DFT results

compound; system; functional; remark; electric field across the film thickness (negative when opposing the polarisation) [MV/cm]
(001)-oriented polar orthorhombic Hf0.5Zr0.5O2 (space group Pca2_1) between short-circuited (110)-oriented tungsten electrodes; 8 cation planes thick, ordered alloy, bcc W strained to fit the film, abrupt single-domain model, polarization counted from cubic fluorite, with Al in place of all the outermost cations and 1/2 O removed for each outermost cation at its top interface, polarized toward the top interface; PBEsol on r2SCAN+rVV10 geometries; not checked against measurements; 0.8